Simulation summary

aqueous cleavage of the In-O bond of In(OH)2(H2O)-OGa(OH)2(H2O) (a cluster model of an oxide of In, Ga, Zn or Sn, such as IGZO or ITO) by H3PO4, extra explicit waters: 3, etchant: 1 M, path: new group binds to the metal first
functional: ωB97M-V/SMD//B3LYP-D4
remark: this method missed its lab check; includes the metal's uptake of water; the metal may hold too few waters; forms with a further bridge, which can be much lower, were left out
relative electronic energy of the product complex (separated reactants set to zero): -139.7 kJ/mol

aqueous Si–N cleavage of the Si(NH2)F2-N(SiH3)2 cluster model of SiN_x with water as the reactant and H3PO4 as the promoter, 1 M etchant, 3 more waters treated explicitly, associative channel
functional: ωB97M-V/SMD//B3LYP-D4
remark: this method missed its lab check
relative electronic energy of the product complex (separated reactants set to zero): -113.8 kJ/mol

the aqueous cleavage of the In-As bond of In(OH)2(H2O)-AsH2 (a cluster model of InAs) by H2SO4, 3 further explicit waters, etchant at 1 mol/L, its parts already together, a path on which the metal first binds the new group
functional: ωB97M-V/SMD//B3LYP-D4
remark: this method missed its lab check; includes the metal's uptake of water; the metal may hold too few waters
relative electronic energy of the product complex (separated reactants set to zero): -98.3 kJ/mol

reaction SiH2(OH)-SiH2SiH3 + HF2⁻ (Si-Si cleavage, aqueous, Si cluster model), 1 M etchant, 3 more waters treated explicitly, associative channel
functional: ωB97M-V/SMD//B3LYP-D4
remark: this method missed its lab check
relative electronic energy of the product complex (separated reactants set to zero): -170.2 kJ/mol

rupture of the Si–N linkage of Si(NH2)3–NH2 (a molecular model of silicon nitride) by H3PO4 and H3O⁺ acting together in water, 1 M pre-complexed etchant, +3 explicit H2O, associative route
functional: ωB97M-V/SMD//B3LYP-D4
remark: this method missed its lab check
relative electronic energy of the product complex (separated reactants set to zero): -281.4 kJ/mol

the aqueous cleavage of the P-O bond of PO(OH)2-OPO(OH)2 (a cluster model of phosphosilicate glass) by HF2⁻, 3 further explicit waters, etchant at 1 mol/L, associative path
functional: ωB97M-V/SMD//B3LYP-D4
remark: this method missed its lab check
relative electronic energy of the product complex (separated reactants set to zero): -143.9 kJ/mol

aqueous Si–N bond hydrolysis in the silicon nitride model cluster Si(NHSiH3)2(NH2)-NH2 with assistance from H2PO4⁻, 1 M etchant, 3 more waters treated explicitly, associative channel
functional: ωB97M-V/SMD//B3LYP-D4
remark: this method missed its lab check
relative electronic energy of the product complex (separated reactants set to zero): -136.9 kJ/mol

wet-etch reaction in which HF in water breaks the Si-Si bond of silicon modeled as a Si(SiH3)F2-SiH3 cluster, 1 M etchant, 6 more waters treated explicitly, associative channel
functional: ωB97M-V/SMD//B3LYP-D4
remark: this method missed its lab check
relative electronic energy of the product complex (separated reactants set to zero): -175.4 kJ/mol